According to HSE06, N on O's site in amorphous In-Zn oxide (In:Zn = 1:2) (mean over 3 sites with 2 In + 2 Zn around the defect's anion, Fermi level at the conduction band minimum, against ½N2 and ½O2) (remark: a learned potential made the glass; not checked against measurements, and a related check on crystals missed; a single hole may be bound too weakly) has a formation energy of the defect in the 0 charge state of 4.67 eV.
At the HSE06 level, interstitial O near the interface of SiO2 on Si0.5Ge0.5(001) strained to Si (0.9 Å into the Si0.5Ge0.5 from interface 2, bonded to 2 Si at charge 0, bonded to 2 Si at charge -2, Fermi level at the VBM of Si0.5Ge0.5, against O2 molecules) (remark: one site in one model; its depth differs with its charge; not checked against measurements) shows a formation energy, charge state -2 of 0.92 eV.
At the HSE06 (relaxed in HSE06) level, interstitial O in amorphous InGaZnO4 (cooled at 3 K/ps) (at a site where it rests at charge 0 as a peroxide ion, with O bonded to Zn at 2.08 Å, Ga at 2.20 Å, Zn at 2.21 Å, and O bonded to Ga at 1.93 Å, In at 2.20 Å, Fermi level at the conduction band minimum, against ½O2) (remark: a learned potential made the glass; not checked against measurements, and a related check on crystals missed; one site in one model; includes a lasting rearrangement of the glass) shows a formation energy of the defect in the -2 charge state of -1.44 eV.
According to r2SCAN+rVV10//rev-vdW-DF2, Al(CH3)2 on the CH3-modified Al3Ti(110) slab (aluminum termination, initial CH3 surface density 8.6 per nm²) (in-plane cell area 1.4 nm²) (remark: the same calculation in rev-vdW-DF2 missed its lab check on clean surfaces; the layer rearranges into a lower form than its reference; an adsorbed state may be short-lived; the layer is metastable) has a formation energy (reference species: Al(s), CH4(g), H2(g)) of 2.96 eV and a change in adsorption energy relative to the clean surface (positive = weaker binding) of 2.46 eV.
According to HSE06, interstitial H near the interface of HfO2/SiO2 on Si(110) (0.6 Å into the Si from interface 1, the upper (110) face of Si against SiO2, bonded to 1 Si at charge +1, bonded to 1 Si at charge -1, Fermi level at the VBM of Si, against H2 molecules) (remark: one site in one model; not checked against measurements) has a formation energy, charge state +1 of 0.24 eV and a formation energy, charge state 0 of 1.53 eV.
At the r²SCAN level, oxygen vacancy (V_O) close to the interface between amorphous ZrO2 and amorphous SiO2 (d = 5.6 Å from interface 2 into a-SiO2, local coordination 2 × Si, EF = EV (a-ZrO2), μ ref. O2 molecule) (remark: one site in one model; includes a wider rearrangement of the stack; not converged with the cell's size; not checked against measurements) shows a formation energy, charge state +2 of 1.27 eV.
At the rev-vdW-DF2 level, SiH3 adsorbed on O-precovered (5.9 nm⁻²) Si-terminated Mo3Si(110) (in-plane cell area 1.35 nm²) (remark: this method missed its lab check on clean surfaces) shows a ΔE_form (ref. SiH4(g) and H2(g)) of -1.09 eV and a change in adsorption energy relative to the clean surface (positive = weaker binding) of 0.09 eV.
According to optB88-vdW//rev-vdW-DF2, Cl-precovered Mo(321) (7.2 Cl per nm²) with adsorbed SiH3SiH2 (in-plane cell area 1.11 nm²) (remark: the same calculation in rev-vdW-DF2 missed its lab check on clean surfaces; the layer rearranges into a higher form than its reference, and a lower one may exist; an adsorbate has partly split; an adsorbed state may be short-lived) has a ΔE_form (ref. SiH4(g) and H2(g)) of -1.29 eV and a change in adsorption energy relative to the clean surface (positive = weaker binding) of 1.75 eV.